Pd3Ca2P [R-3m, no. 166] by r2SCAN => colour CIELAB (L*) 78, colour CIELAB (a*) 0.00, colour CIELAB (b*) 1, colour CIELAB (C*) 1